DFT results

pristine RuAl(110), Ti atom (bonded to 4 Cl, and to Ru of the surface) of intact adsorbed TiCl4, adsorbate coverage of 1.00 per nm²
functional: r2SCAN ΔSCF on r2SCAN+rVV10 geometries
remark: its lab check passed, but had no case like this; partly dissociated, with a bond stretched by over 18%; its calibration, in a metal, may not carry over; at best metastable, as a reacted form is lower; less sure for a transition metal in a compound
Ti 2p3/2 core-level binding energy (CLBE, Fermi-level reference, aligned to one measured peak): 454.72 eV

zincblende Si0.5Ge0.5 (space group F-43m, No. 216), palladium incorporated on the silicon sublattice, chemically ordered alloy, total spin moment of 0 μ_B in the 0 charge state and 1 μ_B in the -1 charge state
functional: HSE06 hybrid DFT
remark: the same atoms are lower as another defect; the spin is unsure; other motions may carry the capture; such barriers missed their lab check, and real ones can be far lower
E_b (Marcus), hole capture, q = -1: 0.53 eV

Ru(C2H5)F4(ads) → RuF4(ads) + C2H5(ads) on Ru(0001)
functional: r2SCAN+rVV10//rev-vdW-DF2
remark: this method puts whole depositions too far uphill
surface reaction energy ΔE, each adsorbate in its own cell: -0.16 eV

SiHCl2(ads) → SiHCl(ads) + Cl(ads) on the Cu(111) surface
functional: optB88-vdW//rev-vdW-DF2
remark: not checked against measurements
surface reaction energy ΔE, each adsorbate in its own cell: 0.03 eV